{"formula": "ScZr2N3", "sg": "P-3m1", "xc": "PET-OMat-S (machine-learned potential)", "remark": "without LO-TO splitting", "highest optical phonon frequency at Γ [1/cm]": 529}